Computed values

| formula | method | remark | film electronic permittivity (out-of-plane) |
|---|---|---|---|
| PbZrO<sub>3</sub>(001) (Pbam) (distorted by relaxation)/NiAl(110) (Pm-3m) junction | r2SCAN+rVV10 | this method missed its lab check | 5.74 |
| AlN(10-10) (P6<sub>3</sub>mc)/Co(10-11) (P6<sub>3</sub>/mmc) junction | r2SCAN+rVV10 | this method missed its lab check | 4.20 |
| I-42d SiO2(100) on monolayer WSe2 | r2SCAN+rVV10 | this method missed its lab check | 2.19 |
| SiO<sub>2</sub>(100) (P4<sub>1</sub>2<sub>1</sub>2)/FeCo(110) (Pm-3m) junction | r2SCAN+rVV10 | this method missed its lab check | 2.27 |
| BaF<sub>2</sub>(111) (Fm-3m)/Al(111) (Fm-3m) junction | r2SCAN+rVV10 | this method missed its lab check | 2.30 |
| La<sub>2</sub>SiO<sub>5</sub>(010) (P2<sub>1</sub>/c)/W(100) (Im-3m) junction | r2SCAN+rVV10 | this method missed its lab check | 3.66 |
| P-1 HfZrO4(001) on Im-3m W(100) | r2SCAN+rVV10 | this method missed its lab check | 4.52 |
| HfO<sub>2</sub>(111) (Fm-3m) (distorted by relaxation)/Ru(0001) (P6<sub>3</sub>/mmc) junction | r2SCAN+rVV10 | this method missed its lab check | 4.82 |
| ZrO<sub>2</sub>(101) (P4<sub>2</sub>/nmc)/1L-WS<sub>2</sub> junction | r2SCAN+rVV10 | this method missed its lab check | 5.11 |
| La<sub>2</sub>Zr<sub>2</sub>O<sub>7</sub>(110) (Fd-3m)/Pt(110) (Fm-3m) junction | r2SCAN+rVV10 | this method missed its lab check | 4.48 |
| ZrO<sub>2</sub>(101) (P4<sub>2</sub>/nmc)/WN(0001) (P-6m2) junction | r2SCAN+rVV10 | this method missed its lab check | 5.12 |
| LaAlO<sub>3</sub>(110) (Pm-3m)/NbN(100) (Fm-3m) junction | r2SCAN+rVV10 | carriers leaked into the film; this method missed its lab check | 4.48 |
| YOF(0001) (R-3m)/Ni(111) (Fm-3m) junction | r2SCAN+rVV10 | this method missed its lab check | 3.11 |
| Ga<sub>2</sub>O<sub>3</sub>(0001) (R-3c)/Au(111) (Fm-3m) junction | r2SCAN+rVV10 | this method missed its lab check | 3.95 |
| Ga<sub>2</sub>O<sub>3</sub>(0001) (R-3c)/Pt(111) (Fm-3m) junction | r2SCAN+rVV10 | this method missed its lab check | 3.94 |
| MgF<sub>2</sub>(110) (P4<sub>2</sub>/mnm)/Au(100) (Fm-3m) junction | r2SCAN+rVV10 | this method missed its lab check | 1.96 |
| La<sub>2</sub>Si<sub>2</sub>O<sub>7</sub>(001) (P2<sub>1</sub>/c)/Fe(100) (Im-3m) junction | r2SCAN+rVV10 | carriers leaked into the film; this method missed its lab check | 3.27 |
| BaTiO<sub>3</sub>(110) (P4mm) (distorted by relaxation)/1L-MoS<sub>2</sub> junction | r2SCAN+rVV10 | this method missed its lab check | 5.59 |
| ScAl<sub>3</sub>N<sub>4</sub>(010) (Cm)/WC(11-20) (P-6m2) junction | r2SCAN+rVV10 | this method missed its lab check | 4.80 |
| Fm-3m SrF2(110) on Im-3m Nb(110) | r2SCAN+rVV10 | this method missed its lab check | 2.18 |
| BaF<sub>2</sub>(111) (Fm-3m)/CoSi<sub>2</sub>(111) (Fm-3m) junction | r2SCAN+rVV10 | this method missed its lab check | 2.30 |
| YScO<sub>3</sub>(001) (Pnma)/Ta(110) (Im-3m) junction | r2SCAN+rVV10 | this method missed its lab check | 4.44 |
| a-SiO<sub>2</sub>/Si(100) junction, slab 1 of 3 | r2SCAN+rVV10 | not checked against measurements | 2.17 |
| Si<sub>2</sub>N<sub>2</sub>O(110) (Cmc2<sub>1</sub>)/NiSi(001) (Pnma) junction | r2SCAN+rVV10 | this method missed its lab check | 3.20 |